Calculated properties

At the MACE-MPA-0+D3(BJ) (machine-learned potential) level, K2CuIrH6 (P-3m1, trigonal) ((0001) biaxial strain, ε = +1%) shows a wavenumber of the lowest-lying optical phonon at the Brillouin zone centre (negative if imaginary) of -66.34 cm⁻¹.
According to PBEsol, HfZr2VN4 (Pmmm, orthorhombic) has a wavenumber of the lowest-lying optical phonon at the Brillouin zone centre (negative if imaginary) of 99.63 cm⁻¹.
At the r²SCAN level, Mg3Te2S (Cc, monoclinic) ((001) biaxial strain, ε = +0.75%) shows a wavenumber of the lowest-lying optical phonon at the Brillouin zone centre (negative if imaginary) of 48.39 cm⁻¹, a mean clamped-ion dielectric constant of 4.695 and a n_∞ (orientational average) of 2.167.
At the rev-vdW-DF2 level, Pb2ZnI6 (P-31m, trigonal) shows a wavenumber of the lowest-lying optical phonon at the Brillouin zone centre (negative if imaginary) of 15.05 cm⁻¹.
According to r2SCAN+D3(BJ), Ta2O5 (Cmmm, orthorhombic) has a wavenumber of the lowest-lying optical phonon at the Brillouin zone centre (negative if imaginary) of -30.89 cm⁻¹, a mean clamped-ion dielectric constant of 4.878 and a n_∞ (orientational average) of 2.209. In the lab, Ta2O5 (phase not stated) shows an electronic permittivity of 4.84 (from refractive index squared) and a refractive index of 2.24 (single crystal, at 514.5 nm).
According to Stillinger-Weber (force field), Cd2HgZnSe3S (Pmm2, orthorhombic) (+2.4% (001) biaxial strain, out-of-plane dimension fixed) has a wavenumber of the lowest-lying optical phonon at the Brillouin zone centre (negative if imaginary) of 62.91 cm⁻¹.
According to PBEsol, ilmenite-type ZnTiO3 has a wavenumber of the lowest-lying optical phonon at the Brillouin zone centre (negative if imaginary) of 135.2 cm⁻¹, a mean κ_lat (T = 300 K) of 5.846 W/m·K, a basal-plane (⊥ c) lattice thermal conductivity at T = 300 K of 6.206 W/m·K, a lattice contribution to the c-axis thermal conductivity at 300 K of 5.126 W/m·K and a κ_l,avg (300 K, no isotope scattering) of 5.893 W/m·K.
According to HSE06, HfIrSb (F-43m, cubic) (lattice fixed to that of TiIrSb) has a wavenumber of the lowest-lying optical phonon at the Brillouin zone centre (negative if imaginary) of 192.8 cm⁻¹.
At the HSE06 level, BaPtZn2Ge (I4mm) shows a wavenumber of the lowest-lying optical phonon at the Brillouin zone centre (negative if imaginary) of 70.48 cm⁻¹.
According to MACE-MPA-0 (machine-learned potential), ZrPtCuSn (F-43m) has a wavenumber of the lowest-lying optical phonon at the Brillouin zone centre (negative if imaginary) of 83.00 cm⁻¹.
At the r²SCAN level, RbLiTeBr6 (P312, trigonal) (lattice fixed to that of RbLiTeCl6) shows a wavenumber of the lowest-lying optical phonon at the Brillouin zone centre (negative if imaginary) of 30.64 cm⁻¹, a mean clamped-ion dielectric constant of 3.944, a n_∞ (orientational average) of 1.986 and an extraordinary minus ordinary refractive index of -0.205.
At the PBEsol level, Sc2HfTe4 (Cmmm, orthorhombic) (+2% (001) biaxial strain, out-of-plane dimension fixed) shows a wavenumber of the lowest-lying optical phonon at the Brillouin zone centre (negative if imaginary) of 16.63 cm⁻¹.
According to r²SCAN, RaInO6I (P312, trigonal) has a wavenumber of the lowest-lying optical phonon at the Brillouin zone centre (negative if imaginary) of 78.09 cm⁻¹, a mean clamped-ion dielectric constant of 3.194 and a n_∞ (orientational average) of 1.787.
According to r²SCAN, YBaCuFeO5 (P4mm) (remark: not the ground state) has a wavenumber of the lowest-lying optical phonon at the Brillouin zone centre (negative if imaginary) of 90.26 cm⁻¹.
At the PET-OMat-S (machine-learned potential) level, SrZn3Al (I4mm, tetragonal) shows a wavenumber of the lowest-lying optical phonon at the Brillouin zone centre (negative if imaginary) of 54.63 cm⁻¹.
According to PET-OMAD-S (machine-learned potential), ScBiO3 (Cc, monoclinic) (+3% (001) biaxial strain, out-of-plane dimension fixed) has a wavenumber of the lowest-lying optical phonon at the Brillouin zone centre (negative if imaginary) of 25.93 cm⁻¹.
According to HSE06, BaCoIn3 (Pm-3m, cubic) has a wavenumber of the lowest-lying optical phonon at the Brillouin zone centre (negative if imaginary) of 72.39 cm⁻¹.
At the PET-OMat-S (machine-learned potential) level, ZrV3B4 (Pmm2) shows a wavenumber of the lowest-lying optical phonon at the Brillouin zone centre (negative if imaginary) of 156.1 cm⁻¹.
According to MACE-MPA-0 (machine-learned potential), Rh4Ni (I4/m, tetragonal) has a wavenumber of the lowest-lying optical phonon at the Brillouin zone centre (negative if imaginary) of 130.4 cm⁻¹.
At the PET-OMAD-S (machine-learned potential) level, Li2BeSi (F-43m, cubic) shows a wavenumber of the lowest-lying optical phonon at the Brillouin zone centre (negative if imaginary) of 334.8 cm⁻¹.
At the r²SCAN level, anatase HfO2 (I41/amd) (at 3 GPa) shows a wavenumber of the lowest-lying optical phonon at the Brillouin zone centre (negative if imaginary) of 121.4 cm⁻¹.
According to r²SCAN, CsAg2ScP2O8 (P-3m1, trigonal) has a wavenumber of the lowest-lying optical phonon at the Brillouin zone centre (negative if imaginary) of -177.1 cm⁻¹.
According to r²SCAN, SrScZn4 (Pmmm) (on the lattice of CaScZn4) has a wavenumber of the lowest-lying optical phonon at the Brillouin zone centre (negative if imaginary) of 92.45 cm⁻¹.
At the rVV10 level, InGa3Te3Se (P3m1, trigonal) (+1.5% (0001) biaxial strain, out-of-plane dimension fixed) shows a wavenumber of the lowest-lying optical phonon at the Brillouin zone centre (negative if imaginary) of 15.12 cm⁻¹.
According to PBEsol, InAlAsSb (Pmm2) (+1.2% uniaxial strain along [010]) has a wavenumber of the lowest-lying optical phonon at the Brillouin zone centre (negative if imaginary) of 32.46 cm⁻¹.
At the MACE-MPA-0 (machine-learned potential) level, Nb2Mo (Cmcm, orthorhombic) shows a wavenumber of the lowest-lying optical phonon at the Brillouin zone centre (negative if imaginary) of 127.4 cm⁻¹.
According to LDA, ordered Cs1.5Rb0.5Se (P-4m2, tetragonal) has a wavenumber of the lowest-lying optical phonon at the Brillouin zone centre (negative if imaginary) of 37.15 cm⁻¹.
According to r2SCAN+D3(BJ), CaAg2GeS4 (I222, orthorhombic) has a wavenumber of the lowest-lying optical phonon at the Brillouin zone centre (negative if imaginary) of 48.38 cm⁻¹.
At the optB86b-vdW level, SrHfPd2 (P4/mmm, tetragonal) shows a wavenumber of the lowest-lying optical phonon at the Brillouin zone centre (negative if imaginary) of 66.96 cm⁻¹.
According to r²SCAN, Hf3Sn (Pm-3n, cubic) has a wavenumber of the lowest-lying optical phonon at the Brillouin zone centre (negative if imaginary) of 74.24 cm⁻¹.
At the HSE06 level, PtCoSi (P4/nmm, tetragonal) shows a wavenumber of the lowest-lying optical phonon at the Brillouin zone centre (negative if imaginary) of 94.66 cm⁻¹.
According to MACE-MPA-0 (machine-learned potential), Ag2Au (I4/mmm, tetragonal) ((001) biaxial strain, ε = +2%) has a wavenumber of the lowest-lying optical phonon at the Brillouin zone centre (negative if imaginary) of 75.92 cm⁻¹.